DFT results

Q: What does r2SCAN give for Sc3AgAl (Cmcm)?
A: The field gradient Vzz (Ag) is -1.46 ×10²¹ V/m², the field gradient's asymmetry (Ag) is 0.08, the field gradient Vzz (Al) is -0.11 ×10²¹ V/m², the field gradient's asymmetry (Al) is 0.73, the quadrupole coupling size (Al) is 0.389 MHz and the highest NQR line (Al) is 0.108 MHz.

Task: estimate the r2SCAN result for Ni6GaTe2 (I4mm).
Answer: field gradient Vzz (Ga) -1.10 ×10²¹ V/m², field gradient's asymmetry (Ga) 0.00, quadrupole coupling size (Ga) 4.57 MHz and highest NQR line (Ga) 2.28 MHz

Q: What does r2SCAN give for Ag2CuS4Sn (I-4, tetragonal)?
A: The field gradient Vzz (Cu) is -0.79 ×10²¹ V/m², the field gradient's asymmetry (Cu) is 0.00, the quadrupole coupling size (Cu) is 4.22 MHz, the highest NQR line (Cu) is 2.11 MHz, the field gradient Vzz (Sn) is -0.94 ×10²¹ V/m² and the field gradient's asymmetry (Sn) is 0.00.

Q: What does r2SCAN give for K4Na2Pd(HIO6)2·8H2O (P-1)?
A: The field gradient Vzz (Na) is 0.66 ×10²¹ V/m², the field gradient's asymmetry (Na) is 0.54, the quadrupole coupling size (Na) is 1.66 MHz, the highest NQR line (Na) is 0.871 MHz, the field gradient Vzz (I) is 7.33 ×10²¹ V/m² and the field gradient's asymmetry (I) is 0.85.

Task: estimate the r2SCAN result for CaGe2IrRh (I-4m2, tetragonal).
Answer: field gradient Vzz (Ge) 4.21 ×10²¹ V/m², field gradient's asymmetry (Ge) 0.47, quadrupole coupling size (Ge) 19.9 MHz and highest NQR line (Ge) 3.26 MHz

Task: estimate the r2SCAN result for Ba2FeIr3O12 (R-3m).
Answer: field gradient Vzz (Ba) -1.95 ×10²¹ V/m², field gradient's asymmetry (Ba) 0.00, quadrupole coupling size (Ba) 11.1 MHz, highest NQR line (Ba) 5.55 MHz, field gradient Vzz (Fe) 1.89 ×10²¹ V/m² and field gradient's asymmetry (Fe) 0.00

Task: estimate the r2SCAN result for potassium plumbate (K2PbO3) (Cmc21, orthorhombic).
Answer: field gradient Vzz (K) -0.57 ×10²¹ V/m², field gradient's asymmetry (K) 0.40, quadrupole coupling size (K) 0.836 MHz, highest NQR line (K) 0.429 MHz, field gradient Vzz (Pb) -20.6 ×10²¹ V/m² and field gradient's asymmetry (Pb) 0.29

Task: estimate the r2SCAN result for LaNi2Si2Y (P-3m1, trigonal).
Answer: field gradient Vzz (Ni) 2.38 ×10²¹ V/m², field gradient's asymmetry (Ni) 0.00, quadrupole coupling size (Ni) 9.31 MHz, highest NQR line (Ni) 4.66 MHz, field gradient Vzz (Si) 1.33 ×10²¹ V/m² and field gradient's asymmetry (Si) 0.00

Q: What does r2SCAN give for CuGaSrZn (R3m, rhombohedral)?
A: The field gradient Vzz (Ga) is 3.15 ×10²¹ V/m², the field gradient's asymmetry (Ga) is 0.00, the quadrupole coupling size (Ga) is 13.0 MHz and the highest NQR line (Ga) is 6.52 MHz.

Task: estimate the r2SCAN+U result for FePaAsO5 (C2/c).
Answer: field gradient Vzz (Fe) -10.5 ×10²¹ V/m², field gradient's asymmetry (Fe) 0.46, field gradient Vzz (As) -29.1 ×10²¹ V/m², field gradient's asymmetry (As) 0.87, quadrupole coupling size (As) 219 MHz and highest NQR line (As) 123 MHz

Q: What does r2SCAN give for HfV2 (I4122)?
A: The field gradient Vzz (Hf) is 14.5 ×10²¹ V/m², the field gradient's asymmetry (Hf) is 0.59, the quadrupole coupling size (Hf) is 1182 MHz, the highest NQR line (Hf) is 244 MHz, the field gradient Vzz (V) is 4.09 ×10²¹ V/m² and the field gradient's asymmetry (V) is 0.57.

Task: estimate the r2SCAN result for AsCa2Pt2 (Immm, orthorhombic).
Answer: field gradient Vzz (Ca) 2.27 ×10²¹ V/m², field gradient's asymmetry (Ca) 0.87, quadrupole coupling size (Ca) 2.24 MHz, highest NQR line (Ca) 0.441 MHz, field gradient Vzz (As) -12.2 ×10²¹ V/m² and field gradient's asymmetry (As) 0.08

Task: estimate the r2SCAN result for CaCu3Zn2 (Cmcm, orthorhombic).
Answer: field gradient Vzz (Ca) 1.82 ×10²¹ V/m², field gradient's asymmetry (Ca) 0.70, quadrupole coupling size (Ca) 1.80 MHz, highest NQR line (Ca) 0.365 MHz, field gradient Vzz (Zn) 2.79 ×10²¹ V/m² and field gradient's asymmetry (Zn) 0.27

Q: What does r2SCAN give for CdS4Sc2 thiospinel?
A: The field gradient Vzz (Cd) is 0.00 ×10²¹ V/m², the field gradient Vzz (Sc) is -0.26 ×10²¹ V/m², the field gradient's asymmetry (Sc) is 0.00, the quadrupole coupling size (Sc) is 1.41 MHz, the highest NQR line (Sc) is 0.302 MHz and the field gradient Vzz (S) is 4.59 ×10²¹ V/m².

Q: What does r2SCAN give for CaGa4Zn2 (C2/m, monoclinic)?
A: The field gradient Vzz (Ca) is -0.48 ×10²¹ V/m², the field gradient's asymmetry (Ca) is 0.52, the quadrupole coupling size (Ca) is 0.478 MHz, the highest NQR line (Ca) is 0.099 MHz, the field gradient Vzz (Zn) is -6.09 ×10²¹ V/m² and the field gradient's asymmetry (Zn) is 0.42.

Task: estimate the r2SCAN+rVV10 result for F8Sb2Sn (C2/m, monoclinic).
Answer: field gradient Vzz (Sn) -12.5 ×10²¹ V/m², field gradient's asymmetry (Sn) 0.77, field gradient Vzz (Sb) -27.8 ×10²¹ V/m², field gradient's asymmetry (Sb) 0.84, quadrupole coupling size (Sb) 366 MHz and highest NQR line (Sb) 99.2 MHz